First-principles data

Q: What does r²SCAN give for an O atom (neighbours Ga at 1.89 Å (which has 4 O), Ga at 1.91 Å (4 O), Ga at 1.98 Å (4 O); 1.68 Å from the defect) at an O vacancy (charge +2; the missing O was bonded to 1 In and 2 Ga; nearest metals Ga at 1.6 Å, Ga at 2.1 Å, In at 2.3 Å, In at 3.3 Å and Zn at 3.6 Å) in amorphous InGaZnO4 (cooled at 270 K/ps) (remark: such values missed their lab check; a learned potential made the glass; includes a lasting rearrangement of the glass)?
A: The ¹⁷O quadrupolar coupling constant C_Q is 6.28 MHz and the EFG asymmetry parameter η is 0.49.